Formula & Space group & Method & Elastic shear modulus [GPa] & Young's modulus of elasticity [GPa] \\
\hline
Zr3SnO8 & P-4m2 & r2SCAN meta-GGA & 30 & 86 \\
tetragonal GaNaSi & #129 & r2SCAN meta-GGA & 20 & 51 \\
monoclinic BeSrBa$_{2}$O$_{4}$ & #15 & r2SCAN+rVV10 & 36 & 94 \\
rhombohedral PbBiAlTiO6 & R3m & r2SCAN meta-GGA & 63 & 163 \\
orthorhombic ZrScLa$_{2}$N$_{4}$ & #51 & r2SCAN meta-GGA & 106 & 264 \\
Yb3Al2Si3O12 & Ia-3d & r2SCAN meta-GGA & 101 & 252 \\
monoclinic ordered OsAsTe$_{0.5}$Se$_{0.5}$ & #4 & r2SCAN+rVV10 & 105 & 259 \\
orthorhombic Be$_{2}$CuP$_{2}$N$_{5}$ & #36 & r2SCAN meta-GGA & 150 & 368 \\
tetragonal Nb$_{3}$Ta$_{2}$BaRbO$_{9}$ & #99 & r2SCAN meta-GGA & 122 & 303 \\
L12 Ni3Ge & Pm-3m & r2SCAN meta-GGA & 99 & 257 \\
trigonal Al$_{4}$HfC$_{4}$ & #164 & r2SCAN meta-GGA & 142 & 340 \\
cubic Pt$_{7}$Hf & #225 & r2SCAN meta-GGA & 74 & 203 \\
tetragonal ordered Hg$_{0.5}$Cd$_{0.25}$Zn$_{0.25}$Te & #121 & r2SCAN+rVV10 & 16 & 42 \\
rosiaite-type CoGeTeO$_{6}$ & - & r2SCAN meta-GGA & 73 & 190 \\
ZrTiN2 & P63/mmc & r2SCAN meta-GGA & 169 & 418 \\
cubic ordered In$_{0.5}$Al$_{0.5}$F$_{3}$ & #225 & r2SCAN meta-GGA & 50 & 132 \\
tetragonal CuTiSi & #129 & r2SCAN meta-GGA & 91 & 228 \\
SrCa2SbI3 & P4/mmm & r2SCAN meta-GGA & 18 & 44 \\
cubic Ga$_{17}$Os$_{6}$Sc$_{6}$ & #225 & r2SCAN meta-GGA & 69 & 173 \\
tetragonal ordered Hf$_{0.25}$Zr$_{0.75}$O$_{2}$ & #121 & r2SCAN meta-GGA & 67 & 180 \\
hexagonal ordered MgSe$_{0.8125}$S$_{0.1875}$ & #194 & r2SCAN meta-GGA & 39 & 98 \\
Co2HfAl & Fm-3m & r2SCAN meta-GGA & 109 & 267 \\
tetragonal BeZn$_{3}$S$_{4}$ & #121 & r2SCAN+rVV10 & 42 & 108 \\
rhombohedral Hf$_{2}$ScCaN$_{4}$ & #166 & r2SCAN meta-GGA & 162 & 386 \\
orthorhombic ordered ZnPdW$_{1.5}$Mo$_{0.5}$S$_{8}$ & #35 & r2SCAN+rVV10 & 7 & 19 \\
HgCdBe2Te4 & I-4 & r2SCAN+rVV10 & 25 & 63 \\
trigonal Mo$_{2}$ZrO$_{8}$ & #163 & r2SCAN+rVV10 & 18 & 46 \\
hexagonal Nb$_{2}$YC$_{3}$ & #194 & r2SCAN meta-GGA & 151 & 372 \\
Cs2Pd3S4 & Fmmm & DFT (PBEsol) & 10 & 25 \\
cubic LaBa$_{26}$O$_{27}$ & #225 & r2SCAN meta-GGA & 37 & 96 \\
trigonal Ge$_{2}$Sb$_{2}$Te$_{5}$ & - & r2SCAN+rVV10 & 25 & 62 \\
tetragonal NiBi$_{2}$O$_{6}$ & #136 & r2SCAN+U & 67 & 175 \\